Relaxed structures from a DFT study of Si3H8 adsorbed on Si-terminated C54-TiSi2(111) precovered with 13.2 F per nm²

They can include metastable forms and reference structures, such as a clean host or a free molecule. Learned potentials proposed many of the starting structures, and made any amorphous part.

A slab (F18H8Si51Ti24), relaxed in rev-vdW-DF2 with the first 30 atoms held:
101
Lattice="11.8869 0 0 -3.2621 11.4608 0 0 0 27.5" pbc="T T F"
Si 0.07 2.651 6
Si 6.014 2.651 6
Si 2.945 6.471 6
Si 8.889 6.471 6
Si -0.123 10.292 6
Si 5.82 10.292 6
Si 3.042 1.896 6.934
Si 8.986 1.896 6.934
Si -0.026 5.716 6.934
Si 5.917 5.716 6.934
Si 2.849 9.536 6.934
Si 8.792 9.536 6.934
Ti 5.072 0.384 7.256
Ti 11.016 0.384 7.256
Ti 2.004 4.204 7.256
Ti 7.947 4.204 7.256
Ti -1.065 8.024 7.256
Ti 4.879 8.024 7.256
Ti -0.968 3.448 8.19
Ti 4.975 3.448 8.19
Ti 1.907 7.269 8.19
Ti 7.85 7.269 8.19
Ti -1.162 11.089 8.19
Ti 4.782 11.089 8.19
Si 1.062 1.936 8.512
Si 7.005 1.936 8.512
Si 3.937 5.757 8.512
Si 9.88 5.757 8.512
Si 0.868 9.577 8.512
Si 6.812 9.577 8.512
Si 9.957 1.211 9.403
Si 0.955 5.025 9.418
Si 6.875 4.986 9.423
Si 3.843 8.852 9.417
Si 3.991 1.166 9.461
Si -2.101 8.808 9.45
Si 5.761 7.245 9.636
Si 2.896 3.428 9.704
Si 8.873 3.462 9.714
Si -0.128 7.267 9.733
Si 2.725 11.08 9.676
Si 8.636 11.09 9.687
Si 5.902 2.678 10.64
Si 2.866 6.538 10.602
Si 0.015 2.677 10.681
Si 8.856 6.47 10.712
Si 5.725 10.3 10.717
Si -0.274 10.263 10.819
Ti 7.737 8.748 10.916
Ti 7.956 1.209 10.956
Ti -1.028 5.001 11.032
Ti 4.824 4.972 10.963
Ti 1.84 8.834 11.021
Ti 2.009 1.127 11.101
Ti 4.974 0.349 11.879
Ti 10.803 0.422 11.877
Ti 1.889 4.215 11.918
Si 6.739 6.489 11.867
Ti 4.771 7.977 11.892
Ti 7.751 4.109 11.96
Ti -1.192 7.91 11.992
Si 9.918 2.742 12.098
Si 1.039 6.557 12.149
Si -2.393 10.252 12.19
Si 3.827 10.405 12.213
Si 3.997 2.664 12.259
Si 6.625 1.772 13.192
Si 3.617 5.697 13.245
Si 10.11 5.432 13.419
Si 1.222 9.384 13.422
F 1.953 1.136 13.47
Si 0.391 1.714 13.601
F 0.948 3.338 13.607
F 6.584 3.44 13.599
F 3.706 7.381 13.576
F 0.915 11.023 13.74
F 8.541 4.983 13.832
F 9.824 7.073 13.766
F -2.379 10.24 13.842
F 6.59 11.154 13.815
F 3.839 2.887 13.892
F -0.273 8.813 13.873
F 5.921 8.721 13.956
Si 5.253 10.212 14.075
F 7.371 1.328 14.569
F 4.329 5.313 14.637
F -1.011 4.995 14.755
F 2.066 9.059 14.75
F 0.053 1.556 15.153
H 1.682 6.028 15.291
F 4.923 10.371 15.61
H 2.191 2.673 16.429
H 4.473 7.614 16.733
Si 1.838 5.86 16.78
H 4.238 3.79 17.11
Si 2.757 3.756 17.284
H 0.467 5.982 17.367
Si 3.253 7.547 17.592
H 2.592 8.884 17.613
H 2.452 3.451 18.714
H 3.676 7.198 18.982

A slab (F18H8Si51Ti24), relaxed in rev-vdW-DF2 with the first 30 atoms held:
101
Lattice="11.8869 0 0 -3.2621 11.4608 0 0 0 27.5" pbc="T T F"
Si 0.07 2.651 6
Si 6.014 2.651 6
Si 2.945 6.471 6
Si 8.889 6.471 6
Si -0.123 10.292 6
Si 5.82 10.292 6
Si 3.042 1.896 6.934
Si 8.986 1.896 6.934
Si -0.026 5.716 6.934
Si 5.917 5.716 6.934
Si 2.849 9.536 6.934
Si 8.792 9.536 6.934
Ti 5.072 0.384 7.256
Ti 11.016 0.384 7.256
Ti 2.004 4.204 7.256
Ti 7.947 4.204 7.256
Ti -1.065 8.024 7.256
Ti 4.879 8.024 7.256
Ti -0.968 3.448 8.19
Ti 4.975 3.448 8.19
Ti 1.907 7.269 8.19
Ti 7.85 7.269 8.19
Ti -1.162 11.089 8.19
Ti 4.782 11.089 8.19
Si 1.062 1.936 8.512
Si 7.005 1.936 8.512
Si 3.937 5.757 8.512
Si 9.88 5.757 8.512
Si 0.868 9.577 8.512
Si 6.812 9.577 8.512
Si 9.951 1.209 9.412
Si 0.969 5.029 9.437
Si 6.892 5.004 9.409
Si -2.117 8.815 9.442
Si 3.82 8.859 9.414
Si 3.956 1.18 9.457
Si 2.918 3.439 9.689
Si 8.878 3.469 9.71
Si -0.131 7.262 9.72
Si 5.749 7.258 9.653
Si 2.685 11.121 9.713
Si 8.643 11.101 9.686
Si 5.929 2.719 10.603
Si 0.014 2.681 10.671
Si 2.904 6.514 10.661
Si 8.862 6.494 10.714
Si -0.301 10.176 10.686
Si 5.712 10.312 10.737
Ti 4.885 4.994 10.903
Ti 7.726 8.763 10.925
Ti 7.942 1.224 10.991
Ti -1.049 4.989 11.023
Ti 1.839 8.812 11.031
Ti 2.021 1.083 11.158
Ti 10.831 0.404 11.868
Ti 1.968 4.203 11.911
Si 6.777 6.535 11.884
Ti 4.74 7.954 11.943
Ti 4.812 0.39 12.006
Ti 7.774 4.149 11.952
Ti -1.167 7.938 11.992
Si 9.919 2.737 12.141
Si 4.052 2.855 12.097
Si 0.986 6.506 12.078
Si -2.396 10.234 12.217
Si 3.77 10.381 12.168
F 2.95 0.54 12.855
Si 6.579 1.864 13.177
Si 10.142 5.464 13.409
Si 1.391 9.184 13.493
Si 0.066 1.878 13.56
F 1.009 3.264 13.644
F 6.629 3.507 13.625
F 3.922 6.934 13.609
F 8.577 5.036 13.836
F -1.993 7.106 13.779
F 6.521 11.132 13.822
Si 3.166 5.425 13.904
F -0.201 8.878 13.87
F -2.316 10.325 13.86
F 5.768 8.719 13.966
F 1.474 10.792 13.997
Si 5.149 10.237 14.071
F 7.269 1.327 14.55
F 4.441 4.747 14.633
F -0.953 5.008 14.724
F 2.14 8.548 14.762
H 3.014 2.241 14.953
F -0.037 1.603 15.131
F 2.219 5.751 15.159
F 4.818 10.399 15.607
H 5.012 1.513 16.07
Si 3.539 1.697 16.247
H 2.906 0.361 16.462
H 0.202 4.123 16.921
H 3.752 4.479 17.738
Si 3.047 3.185 17.99
Si 0.736 3.527 18.178
H 0.056 2.22 18.424
H 3.579 2.603 19.262
H 0.437 4.445 19.317

A slab (F18H8Si51Ti24), relaxed in rev-vdW-DF2 with the first 30 atoms held:
101
Lattice="11.8869 0 0 -3.2621 11.4608 0 0 0 27.5" pbc="T T F"
Si 0.07 2.651 6
Si 6.014 2.651 6
Si 2.945 6.471 6
Si 8.889 6.471 6
Si -0.123 10.292 6
Si 5.82 10.292 6
Si 3.042 1.896 6.934
Si 8.986 1.896 6.934
Si -0.026 5.716 6.934
Si 5.917 5.716 6.934
Si 2.849 9.536 6.934
Si 8.792 9.536 6.934
Ti 5.072 0.384 7.256
Ti 11.016 0.384 7.256
Ti 2.004 4.204 7.256
Ti 7.947 4.204 7.256
Ti -1.065 8.024 7.256
Ti 4.879 8.024 7.256
Ti -0.968 3.448 8.19
Ti 4.975 3.448 8.19
Ti 1.907 7.269 8.19
Ti 7.85 7.269 8.19
Ti -1.162 11.089 8.19
Ti 4.782 11.089 8.19
Si 1.062 1.936 8.512
Si 7.005 1.936 8.512
Si 3.937 5.757 8.512
Si 9.88 5.757 8.512
Si 0.868 9.577 8.512
Si 6.812 9.577 8.512
Si 3.974 1.217 9.426
Si 9.918 1.19 9.436
Si 0.962 5.029 9.441
Si 6.834 5.046 9.406
Si 3.821 8.83 9.425
Si -2.118 8.851 9.41
Si 8.813 3.473 9.645
Si 2.919 3.457 9.748
Si -0.167 7.275 9.734
Si 5.77 7.293 9.711
Si 2.698 11.084 9.661
Si 8.64 11.12 9.683
Si 5.84 2.619 10.402
Si 0.058 2.678 10.72
Si 2.869 6.467 10.695
Si 8.886 6.553 10.683
Si -0.18 10.326 10.683
Si 5.709 10.29 10.741
Ti -1.065 4.971 10.949
Ti 1.814 8.795 10.995
Ti 7.757 8.829 10.996
Ti 2.016 1.16 11.083
Ti 7.923 1.189 11.093
Ti 4.889 4.928 11.12
Ti 4.897 0.441 11.839
Ti 10.832 0.318 11.932
Ti 1.864 4.251 11.898
Ti 7.884 4.272 11.908
Si 9.913 2.786 11.979
Si 6.85 6.571 11.977
Ti 4.659 7.919 11.971
Ti -1.203 7.992 12.003
Si -2.176 10.343 12.029
Si 3.689 10.376 12.096
Si 0.835 6.473 12.167
Si 3.61 2.562 12.609
Si 5.947 2.739 12.667
H 8.343 0.773 12.84
Si 1.477 9.399 13.324
Si 7.079 9.196 13.413
Si 1.251 1.546 13.499
Si 8.147 2.229 13.546
F -1.455 9.625 13.457
H 9.919 2.423 13.566
F 0.081 7.082 13.602
F 3.556 7.153 13.631
F 9.511 7.186 13.623
H 8.141 3.977 13.675
F 6.622 10.797 13.691
F 1.065 11.008 13.7
F 11.563 1.055 13.838
F 0.961 3.169 13.818
Si 3.171 5.494 13.843
F 5.576 8.569 13.849
F 3.775 10.481 13.784
Si 8.896 5.641 13.854
F 4.708 5.122 14.249
F 3.55 2.693 14.278
F 10.192 4.96 14.532
F 1.857 0.898 14.831
F 1.622 8.897 14.827
F 7.878 8.942 14.773
F 7.923 5.946 15.096
F 2.422 5.548 15.255
H 4.945 1.332 15.944
Si 8.089 1.806 15.872
H 9.323 0.998 16.106
H 8.279 3.183 16.423
H 2.972 10.763 16.449
Si 6.126 0.77 16.655
H 6.052 1.085 18.111

A slab (F18H8Si51Ti24), relaxed in rev-vdW-DF2 with the first 30 atoms held:
101
Lattice="11.8869 0 0 -3.2621 11.4608 0 0 0 27.5" pbc="T T F"
Si 0.07 2.651 6
Si 6.014 2.651 6
Si 2.945 6.471 6
Si 8.889 6.471 6
Si -0.123 10.292 6
Si 5.82 10.292 6
Si 3.042 1.896 6.934
Si 8.986 1.896 6.934
Si -0.026 5.716 6.934
Si 5.917 5.716 6.934
Si 2.849 9.536 6.934
Si 8.792 9.536 6.934
Ti 5.072 0.384 7.256
Ti 11.016 0.384 7.256
Ti 2.004 4.204 7.256
Ti 7.947 4.204 7.256
Ti -1.065 8.024 7.256
Ti 4.879 8.024 7.256
Ti -0.968 3.448 8.19
Ti 4.975 3.448 8.19
Ti 1.907 7.269 8.19
Ti 7.85 7.269 8.19
Ti -1.162 11.089 8.19
Ti 4.782 11.089 8.19
Si 1.062 1.936 8.512
Si 7.005 1.936 8.512
Si 3.937 5.757 8.512
Si 9.88 5.757 8.512
Si 0.868 9.577 8.512
Si 6.812 9.577 8.512
Si 3.93 1.23 9.42
Si 0.957 5.033 9.425
Si 6.852 5.009 9.43
Si -2.116 8.835 9.422
Si 3.807 8.799 9.434
Si 9.92 1.218 9.452
Si 2.627 11.116 9.608
Si 2.918 3.474 9.74
Si 8.852 3.45 9.707
Si -0.176 7.268 9.739
Si 8.656 11.091 9.656
Si 5.78 7.277 9.764
Si 5.824 2.594 10.406
Si 0.024 2.719 10.571
Si 2.937 6.506 10.716
Si 8.879 6.527 10.695
Si -0.217 10.313 10.695
Si 5.835 10.376 10.705
Ti -1.067 4.964 10.941
Ti 1.785 8.781 11.036
Ti 7.758 8.791 10.998
Ti 1.958 1.17 11.063
Ti 4.88 4.885 11.079
Ti 7.916 1.208 11.197
Si 3.665 10.336 11.686
Ti 10.967 0.434 11.844
Ti 4.877 0.439 11.852
Ti 1.842 4.265 11.888
Ti 7.939 4.179 11.987
Ti -1.252 7.981 12.004
Si -2.211 10.327 12.046
Si 10.032 2.741 12.102
Si 0.851 6.528 12.121
Si 6.843 6.461 12.085
Ti 4.737 7.976 12.053
Si 5.852 2.798 12.66
Si 3.482 2.481 12.757
H 8.094 0.704 13.028
Si 0.594 1.957 13.245
Si 7.106 9.431 13.389
F 6.041 6.875 13.536
F -0.039 6.984 13.51
F -1.51 9.63 13.461
F 0.691 3.591 13.642
Si 1.668 9.465 13.644
F 9.424 7.145 13.663
F 3.542 7.155 13.682
F 5.459 9.273 13.71
F 1.122 11.111 13.685
F 7.098 11.109 13.729
Si 8.095 2.121 13.818
H 8.091 3.881 13.781
Si 3.02 5.534 13.906
Si 8.916 5.571 13.957
H 9.497 2.078 14.399
F 3.286 2.386 14.389
F 3.069 9.777 14.414
F 4.4 4.98 14.54
F 10.255 4.932 14.577
F 0.735 1.348 14.722
F 7.727 8.943 14.775
F 0.791 8.931 14.869
F 2.085 5.727 15.191
F 7.992 5.827 15.239
H 5.44 1.194 15.476
Si 6.788 1.755 15.776
H 5.216 10.573 16.256
H 6.647 3.116 16.382
Si 8.147 0.325 17.058
H 9.398 1.066 17.392
H 4.165 11.397 18.305

A slab (F18H8Si51Ti24), relaxed in rev-vdW-DF2 with the first 30 atoms held:
101
Lattice="11.8869 0 0 -3.2621 11.4608 0 0 0 27.5" pbc="T T F"
Si 0.07 2.651 6
Si 6.014 2.651 6
Si 2.945 6.471 6
Si 8.889 6.471 6
Si -0.123 10.292 6
Si 5.82 10.292 6
Si 3.042 1.896 6.934
Si 8.986 1.896 6.934
Si -0.026 5.716 6.934
Si 5.917 5.716 6.934
Si 2.849 9.536 6.934
Si 8.792 9.536 6.934
Ti 5.072 0.384 7.256
Ti 11.016 0.384 7.256
Ti 2.004 4.204 7.256
Ti 7.947 4.204 7.256
Ti -1.065 8.024 7.256
Ti 4.879 8.024 7.256
Ti -0.968 3.448 8.19
Ti 4.975 3.448 8.19
Ti 1.907 7.269 8.19
Ti 7.85 7.269 8.19
Ti -1.162 11.089 8.19
Ti 4.782 11.089 8.19
Si 1.062 1.936 8.512
Si 7.005 1.936 8.512
Si 3.937 5.757 8.512
Si 9.88 5.757 8.512
Si 0.868 9.577 8.512
Si 6.812 9.577 8.512
Si 4.017 1.199 9.397
Si 9.945 1.188 9.418
Si 0.973 4.993 9.431
Si 6.89 5.022 9.431
Si -2.131 8.819 9.432
Si 3.831 8.852 9.407
Si 8.828 3.458 9.642
Si 2.945 3.441 9.741
Si -0.18 7.272 9.671
Si 5.765 7.265 9.671
Si 2.709 11.089 9.681
Si 8.618 11.1 9.697
Si 5.88 2.692 10.593
Si 0.039 2.66 10.703
Si 2.929 6.504 10.697
Si -0.174 10.298 10.737
Si 8.832 6.465 10.788
Si 5.747 10.342 10.762
Ti 2.022 1.13 10.938
Ti 7.732 8.761 10.922
Ti 7.911 1.212 10.97
Ti -1.059 4.944 10.97
Ti 4.897 4.992 11.039
Ti 1.851 8.809 11.021
Si 0.839 6.548 11.845
Ti 4.922 0.392 11.895
Ti 7.782 4.079 11.91
Ti -1.201 8.023 11.94
Ti 4.755 8.004 11.907
Ti 10.844 0.372 11.978
Si 9.887 2.684 11.983
Ti 1.898 4.181 11.95
Si -2.317 10.333 11.989
Si 4.031 2.732 12.202
Si 6.836 6.512 12.151
Si 3.75 10.375 12.155
Si 6.631 1.84 13.175
Si 10.195 5.38 13.245
Si 1.964 1.675 13.288
F 10.586 2.038 13.439
Si 4.189 5.509 13.405
Si 1.212 9.303 13.397
F -3.07 10.854 13.5
F 6.686 3.494 13.62
F 3.997 7.176 13.721
F 1.173 3.092 13.792
F 2.563 5.192 13.796
F 7.192 6.631 13.758
F -1.87 6.942 13.826
F -0.407 9.006 13.79
F 1.133 10.959 13.802
F 5.869 8.838 13.907
F 8.919 4.689 14.035
F 6.283 11.285 13.98
Si 5.041 10.237 14.092
F 7.124 1.308 14.634
H -0.515 5.007 14.609
F 1.902 8.764 14.748
F 2.283 1.099 14.751
F 4.844 5.09 14.81
F 4.581 10.226 15.608
H 3.451 3.063 15.972
H -0.793 3.261 16.21
Si -0.504 4.722 16.159
H 2.051 6.572 16.23
H 10.207 5.495 16.648
Si 1.56 5.427 17.048
Si 3.097 3.668 17.282
H 4.323 4.191 17.952
H 2.462 2.634 18.151
H 1.197 5.94 18.408

A slab (F18H8Si51Ti24), relaxed in rev-vdW-DF2 with the first 30 atoms held:
101
Lattice="11.8869 0 0 -3.2621 11.4608 0 0 0 27.5" pbc="T T F"
Si 0.07 2.651 6
Si 6.014 2.651 6
Si 2.945 6.471 6
Si 8.889 6.471 6
Si -0.123 10.292 6
Si 5.82 10.292 6
Si 3.042 1.896 6.934
Si 8.986 1.896 6.934
Si -0.026 5.716 6.934
Si 5.917 5.716 6.934
Si 2.848 9.536 6.934
Si 8.792 9.536 6.934
Ti 5.072 0.384 7.256
Ti 11.016 0.384 7.256
Ti 2.004 4.204 7.256
Ti 7.947 4.204 7.256
Ti -1.065 8.024 7.256
Ti 4.878 8.024 7.256
Ti -0.968 3.448 8.19
Ti 4.975 3.448 8.19
Ti 1.907 7.269 8.19
Ti 7.85 7.269 8.19
Ti -1.162 11.089 8.19
Ti 4.782 11.089 8.19
Si 1.062 1.936 8.512
Si 7.005 1.936 8.512
Si 3.937 5.757 8.512
Si 9.88 5.757 8.512
Si 0.868 9.577 8.512
Si 6.812 9.577 8.512
Si 3.998 1.183 9.443
Si 9.965 1.185 9.425
Si 0.966 5.018 9.433
Si 6.876 4.976 9.418
Si -2.114 8.83 9.432
Si 3.823 8.841 9.423
Si 5.741 7.259 9.634
Si 2.899 3.413 9.667
Si 8.88 3.452 9.722
Si -0.147 7.25 9.693
Si 2.734 11.081 9.667
Si 8.633 11.082 9.722
Si 5.916 2.663 10.634
Si -0.225 10.329 10.616
Si 0.02 2.663 10.689
Si 2.842 6.51 10.69
Si 8.87 6.472 10.722
Si 5.714 10.297 10.78
Ti 4.827 4.947 10.928
Ti 7.742 8.741 10.914
Ti 7.951 1.183 10.968
Ti -1.029 4.972 11.034
Ti 1.794 8.824 10.996
Ti 2.015 1.149 11.093
Ti 4.933 0.346 11.843
Si 6.717 6.479 11.818
Ti 1.959 4.204 11.868
Ti -1.159 8.03 11.886
Ti 4.733 7.965 11.915
Ti 10.85 0.387 11.975
Ti 7.763 4.103 11.956
Si 9.919 2.714 12.095
Si -2.269 10.224 12.115
Si 3.7 10.34 12.227
Si 4.027 2.667 12.265
Si 0.902 6.473 12.27
Si 6.606 1.736 13.174
Si 0.507 9.547 13.25
Si 10.116 5.493 13.401
Si 3.655 5.562 13.413
F 1.804 1.212 13.532
F 8.755 10.694 13.545
Si 0.308 1.936 13.644
F 6.658 3.399 13.61
F 0.98 3.493 13.639
F 3.636 7.264 13.631
F 0.578 11.225 13.569
F 8.492 5.175 13.756
F -1.872 7.152 13.764
F 3.864 2.911 13.919
F 0.891 6.673 13.923
F 5.832 8.751 13.94
F 6.314 11.252 13.947
Si 5.066 10.201 14.111
F 4.92 5.329 14.401
F 7.218 1.246 14.605
F 1.156 9.161 14.678
F -1.146 4.93 14.767
H 2.58 5.198 14.889
F -0.024 1.808 15.204
F 4.666 10.217 15.643
H 2.845 1.913 16.431
Si 2.455 5.09 16.445
H 0.975 5.047 16.647
H 4.953 3.138 16.694
H 2.663 8.247 16.811
H 4.84 7.134 16.872
Si 3.511 3.085 17.065
Si 3.413 7.056 17.297
H 3.39 2.978 18.55
H 3.346 6.99 18.788

A slab (F18Si48Ti24), relaxed in rev-vdW-DF2 with the first 30 atoms held:
90
Lattice="11.8869 0 0 -3.2621 11.4608 0 0 0 27.5" pbc="T T F"
Si 0.07 2.651 6
Si 6.014 2.651 6
Si 2.945 6.471 6
Si 8.889 6.471 6
Si -0.123 10.292 6
Si 5.82 10.292 6
Si 3.042 1.896 6.934
Si 8.986 1.896 6.934
Si -0.026 5.716 6.934
Si 5.917 5.716 6.934
Si 2.849 9.536 6.934
Si 8.792 9.536 6.934
Ti 5.072 0.384 7.256
Ti 11.016 0.384 7.256
Ti 2.004 4.204 7.256
Ti 7.947 4.204 7.256
Ti -1.065 8.024 7.256
Ti 4.879 8.024 7.256
Ti -0.968 3.448 8.19
Ti 4.975 3.448 8.19
Ti 1.907 7.269 8.19
Ti 7.85 7.269 8.19
Ti -1.162 11.089 8.19
Ti 4.782 11.089 8.19
Si 1.062 1.936 8.512
Si 7.005 1.936 8.512
Si 3.937 5.757 8.512
Si 9.88 5.757 8.512
Si 0.868 9.577 8.512
Si 6.812 9.577 8.512
Si 9.947 1.208 9.414
Si 0.967 5.028 9.434
Si 6.895 5.006 9.409
Si -2.115 8.817 9.442
Si 3.821 8.86 9.414
Si 3.956 1.181 9.454
Si 2.918 3.44 9.686
Si 8.878 3.468 9.71
Si -0.134 7.263 9.72
Si 5.75 7.26 9.655
Si 2.684 11.123 9.715
Si 8.645 11.102 9.685
Si 5.931 2.724 10.596
Si 0.013 2.675 10.674
Si 2.908 6.514 10.661
Si 8.867 6.496 10.717
Si -0.301 10.179 10.696
Si 5.709 10.313 10.738
Ti 4.889 4.999 10.9
Ti 7.73 8.768 10.929
Ti 7.936 1.228 11.002
Ti -1.046 4.986 11.025
Ti 1.839 8.81 11.03
Ti 2.024 1.084 11.15
Ti 10.83 0.4 11.864
Ti 1.962 4.193 11.906
Si 6.784 6.543 11.887
Ti 4.738 7.951 11.949
Ti 4.801 0.394 12.005
Ti 7.777 4.154 11.951
Ti -1.162 7.934 11.999
Si 9.918 2.736 12.141
Si 4.063 2.865 12.088
Si 0.985 6.497 12.066
Si -2.392 10.24 12.228
Si 3.765 10.383 12.166
F 2.933 0.591 12.868
Si 6.556 1.891 13.175
Si 10.158 5.447 13.415
Si 1.41 9.193 13.492
Si 0.033 1.853 13.582
F 1.066 3.175 13.649
F 6.608 3.538 13.616
F 3.953 6.874 13.611
F 8.59 5.026 13.84
F -1.97 7.089 13.79
F 6.514 11.12 13.817
Si 3.109 5.419 13.921
F -0.163 8.844 13.895
F -2.268 10.301 13.868
F 5.741 8.71 13.979
F 1.451 10.807 13.983
Si 5.136 10.235 14.072
F 7.143 1.349 14.589
F 4.298 4.662 14.708
F -0.935 4.975 14.724
F 2.214 8.595 14.746
F 2.136 5.842 15.123
F -0.111 1.617 15.153
F 4.81 10.422 15.605
